Simulation summary

We ran HISS on the (001) face of HgP2 [#96] (14.7 Å thick) and found that its calculated smallest direct gap is 2.392 eV.

We ran LDA on Se-site As (AsSe) (site 4 of 4) in Mg3Pb4S3Se4 [#8] (substituted fraction x = 1/12) (remark: doubtful: it includes the strain energy of another functional's geometry) and found that its substitution energy is 1.58 eV.

We ran r²SCAN+rVV10 on the (0001) surface of InCrO3 [R-3] (9.4 Å film) and found that its calculated band gap is 1.33 eV.

We ran BLYP on the (101) face of VMo4GeSi2 [#140] (4.3 Å thick) and found that its density of states within about 0.2 eV of the Fermi level is 0.621 states/eV per atom.

When the (101) face of BeCu2I4 [#121] (15.8 Å thick) is calculated with WC (remark: doubtful: it includes the strain energy of another functional's geometry), the surface energy is 0.11 J/m2.

When Mn4SnO8 [C2/m] is calculated with r²SCAN (remark: not the ground state), the largest spin moment on one atom is 3.515 μB.

We ran PET-OMAD-S (machine-learned potential) on Ag4Hf2S4TeSe [#8] and found that its transverse speed of sound in a polycrystal is 1.552 km/s and its elastic Debye temperature is 181.1 K.

We ran PBEsol+D3(BJ) on the (11-20) face of Ga3AlP3Sb [#160] (4.0 Å thick) and found that its ionization energy is 5.41 eV.

When the (100) face of Y2ScAu2 [#127] (11.9 Å thick) is calculated with HSE06, the calculated band gap is 0.00 eV.

We ran SCAN on the (110) surface of AcOH [F-43m] (6.2 Å film) and found that its ionization energy is 4.19 eV.

When a neutral As monovacancy (VAs) (site 2 of 3) in Al6P2As3Sb [#25] (supercell size: 24 atoms) is calculated with PBEsol, the calculated gap between filled and empty levels is 0.000 eV.

When the (110) face of tantalum diarsenide (TaAs2) [#139] (9.6 Å thick) is calculated with HSE06 (remark: doubtful), the work function is 4.23 eV.

We ran optB86b-vdW on O-site H (HO) in scheelite-type strontium molybdate(VI) [#88] (12.5% H doping) (remark: doubtful: differences from other cells or methods may come from unequal k-meshes, smearings or other settings) and found that its largest spin moment on one atom is 0.681 μB.

When In-site Ag (AgIn) (next to 4 Au and 2 Ni) in NiAu5In4 [#2] (substituted fraction x = 1/12) is calculated with HSE06, the density of states within about 0.4 eV of the Fermi level is 0.324 states/eV per atom.

When Fe2Pd5Au [Pbam] is calculated with r²SCAN, the lattice constant a is 5.482 Å, the lattice constant b is 10.96 Å and the lattice constant c is 3.925 Å.

When the (11-20) face of CaZnPH [#166] (9.9 Å thick) is calculated with PBEsol, the surface energy is 0.83 J/m2.

When As-site Zn (ZnAs) in KNa2AsI6 [#146] (substituted fraction x = 1/4) is calculated with r²SCAN, the lattice constant a is 7.953 Å, the lattice constant c is 21.78 Å, the mean distance from the doped site to its 6 nearest neighbours is 2.863 Å and the change in volume per atom is -0.460 %.

We ran HSE06 on Ca3InN3 [#176] and found that its calculated smallest direct gap is 1.800 eV.

We ran LDA on the (10-10) surface of Hf2NiAsP [P63/mmc] (6.5 Å film) and found that its density of states within about 0.2 eV of the Fermi level is 0.338 states/eV per atom.

When Se-site Br (BrSe) in a sheet of NbWS3Se (substituted fraction x = 1/6) is calculated with PBEsol (remark: doubtful), the work function is 5.82 eV.

When Sn-site Hf (HfSn) in stannite-type Cu2HgSnSe4 (substituted fraction x = 1/4) is calculated with N12 (remark: doubtful: it includes the strain energy of another functional's geometry), the substitution energy is -1.42 eV.

When LaRh6In5 [#65] is calculated with r²SCAN, the lattice constant a is 4.542 Å, the lattice constant b is 13.67 Å, the lattice constant c is 6.755 Å, the density is 10.54 g/cm³, the mean distance to the nearest neighbour is 2.769 Å and the shortest distance between two atoms is 2.750 Å.

We ran MS-B86bl on MoPt2SeS4Te [#1] (remark: doubtful: it includes the strain energy of another functional's geometry) and found that its formation energy is -0.22 eV/atom.

When the (110) surface of TlInF3 [C2/m] (8.4 Å film) is calculated with vdW-DF3-opt1, the electron affinity is 3.62 eV.

When Fe5Co6Al [Immm] is calculated with PBEsol+DMFT, the largest lasting moment of a d shell in the paramagnet is 2.407 μB and the largest instantaneous moment of a d shell is 2.670 μB.

When the (001) face of NiAuSn4 [#14] (13.2 Å thick) is calculated with MS0 (remark: doubtful: it includes the strain energy of another functional's geometry), the surface energy is 0.35 J/m2.

We ran r²SCAN+SOC on Ta-site W (WTa) (site 4 of 5) in Ta7Mo [#47] (substituted fraction x = 1/28) (remark: doubtful: it includes the strain energy of another functional's geometry) and found that its substitution energy is -0.05 eV.

When the (010) surface of LaZn2GaGe [Imm2] (8.6 Å film) is calculated with r²SCAN (remark: doubtful), the density of states within about 0.2 eV of the Fermi level is 0.477 states/eV per atom.

When Fr2Zn2Te3 [#12] is calculated with HSE12s, the calculated band gap is 1.38 eV.

We ran mBEEF on Ca2SnSiO6 [#12] (remark: doubtful: it includes the strain energy of another functional's geometry) and found that its formation energy is -2.65 eV/atom.

We ran r²SCAN+SOC on Pb3S2I2 [C2/m] and found that its formation energy is -0.67 eV/atom.

When Sc3Zn8Al [#160] is calculated with PBEsol, the density of states within about 0.4 eV of the Fermi level is 0.665 states/eV per atom.